{"compound": "ordered Si0.5Sn0.5", "space_group": "P63mc", "method": "GFN1-xTB (tight binding)", "energy difference ΔE with respect to the P-3m1 phase [meV atom⁻¹]": 145.6}